monoclinic ZrO2 (No. 14), Ga_Zr–F_O, charge -1, spin 1/2, on the O site with 3 Zr at a mean 2.09 Å, about C1 symmetry, nucleus: O with 2 Zr at 2.03 to 2.06 Å and 1 Ga at 2.07 Å, 2.07 Å from the atom with the most spin by HSE06 (remark: this charge is never the stable one) => spin-up minus spin-down p occupation in the atom's PAW sphere 0.026 electrons
cubic Y2O3 (No. 206), Si_Y, charge 0, spin 1/2, on the Y site with 6 O at a mean 2.28 Å, about C1 symmetry, nucleus: O with 4 Y at 2.25 to 2.30 Å, 4.2 Å from the atom with the most spin by HSE06 (remark: this charge is never the stable one) => spin-up minus spin-down p occupation in the atom's PAW sphere 0.007 electrons
alpha-Al2O3 (No. 167), N_O–Ca_Al, charge +1, spin 1/2, about C1 symmetry, nucleus: O with 1 N at 1.42 Å and 2 Al at 1.87 to 2.07 Å, 1.42 Å from the atom with the most spin by HSE06 (remark: this charge is never the stable one) => spin-up minus spin-down p occupation in the atom's PAW sphere 0.053 electrons
c-BN, Va_B–O_N, charge -1, spin 1/2, about Cs symmetry, nucleus: N with 3 B at 1.51 to 1.52 Å, with the most spin by HSE06 => spin-up minus spin-down p occupation in the atom's PAW sphere 0.449 electrons
hafnon (HfSiO4), H_i–La_Hf, charge -1, spin 1/2, about C1 symmetry, nucleus: O with 1 Si at 1.63 Å, 1 Hf at 2.11 Å and 1 La at 2.50 Å, 1.91 Å from the atom with the most spin by HSE06 (remark: this charge is never the stable one) => spin-up minus spin-down p occupation in the atom's PAW sphere 0.130 electrons
wurtzite ZnO, Va_Zn–Li_Zn, charge -1, spin 1, about C1 symmetry, nucleus: O with 2 Zn at 1.97 Å and 1 Li at 1.99 Å, with the most spin by HSE06 => spin-up minus spin-down p occupation in the atom's PAW sphere 0.714 electrons
rutile GeO2 (No. 136), Zn_Ge, charge 0, spin 1, about Cs symmetry, nucleus: O with 2 Ge at 1.87 to 1.91 Å and 1 Zn at 1.97 Å, 3.07 Å from the atom with the most spin by HSE06 => spin-up minus spin-down p occupation in the atom's PAW sphere 0.298 electrons
ZrSiO4 (I41/amd), Al on Si's site next to a vacancy of O, charge 0, spin 1/2, about Cs symmetry, nucleus: O with 1 Si at 1.63 Å and 2 Zr at 2.07 to 2.28 Å, 5.51 Å from the atom with the most spin by HSE06 => spin-up minus spin-down p occupation in the atom's PAW sphere 0.003 electrons
monoclinic HfO2 (P21/c), Al on Hf's site next to interstitial Cu, charge +1, spin 1/2, about C1 symmetry, nucleus: O with 1 Al at 1.92 Å, 1 Cu at 1.95 Å and 2 Hf at 2.17 to 2.22 Å, 1.95 Å from the atom with the most spin by HSE06 => spin-up minus spin-down p occupation in the atom's PAW sphere 0.070 electrons
MgO (Fm-3m), Ga on Mg's site next to N on O's site, charge -1, spin 1/2, about C4v symmetry, nucleus: O with 6 Mg at 2.08 to 2.14 Å, 4.91 Å from the atom with the most spin, mean of 4 alike by HSE06 (remark: this charge is never the stable one) => spin-up minus spin-down p occupation in the atom's PAW sphere 0.001 electrons
alpha-quartz SiO2 (P3221), Ge on Si's site next to interstitial Na, charge 0, spin 1/2, about C1 symmetry, nucleus: O with 1 Si at 1.60 Å, 1 Ge at 1.91 Å and 1 Na at 2.41 Å, 1.91 Å from the atom with the most spin by HSE06 (remark: this charge is never the stable one) => spin-up minus spin-down p occupation in the atom's PAW sphere 0.137 electrons
beta-Si3N4, Si_N–Hf_Si, charge -2, spin 1/2, on the N site with 3 Si at a mean 1.74 Å, about C1 symmetry, nucleus: N with 3 Si at 1.74 to 1.75 Å, 2.79 Å from the atom with the most spin by HSE06 => spin-up minus spin-down p occupation in the atom's PAW sphere 0.025 electrons
wurtzite AlN, Mg_Al–Hf_Al, charge -1, spin 1/2, about Cs symmetry, nucleus: N with 4 Al at 1.87 to 1.91 Å, 3.66 Å from the atom with the most spin, mean of 2 alike by HSE06 => spin-up minus spin-down p occupation in the atom's PAW sphere 0.011 electrons
beta-Ga2O3 (No. 12), Zr_Ga–Li_Ga, charge 0, spin 1/2, on the Ga site with 4 O at a mean 1.84 Å and the Ga site with 6 O at a mean 2.00 Å, about C1 symmetry, nucleus: O with 3 Ga at 1.85 to 2.00 Å, 2.49 Å from the atom with the most spin by HSE06 => spin-up minus spin-down p occupation in the atom's PAW sphere 0.119 electrons
wurtzite GaN (No. 186), Li_Ga–In_Ga, charge -1, spin 1/2, about Cs symmetry, nucleus: N with 4 Ga at 1.95 to 1.96 Å, 2.98 Å from the atom with the most spin, mean of 2 alike by HSE06 => spin-up minus spin-down p occupation in the atom's PAW sphere 0.033 electrons
bixbyite In2O3 (No. 206), N_O–Mg_In, charge +1, spin 1/2, on the In site with 6 O at a mean 2.19 Å, about C1 symmetry, nucleus: O with 1 N at 1.37 Å and 1 Mg at 2.12 Å, 1.37 Å from the atom with the most spin by HSE06 => spin-up minus spin-down p occupation in the atom's PAW sphere 0.189 electrons